formula & system & theory & remark & E_vac − E_CBM [eV] \\
\hline
GeO & freestanding sheet, same cell size and shape as NiO & DFT-HSE06 & - & 3.3 \\
W₂MoS₃Se₃ & freestanding sheet, uniaxial ΔL/L_0 = +2.4% along the in-plane direction orthogonal to a shortest lattice vector & DFT-PBEsol & doubtful & 3.8 \\
Zr4SSe7 & sheet & WC & - & 5.2 \\
BiBr₃ & freestanding sheet & DFT-r2SCAN & - & 4.1 \\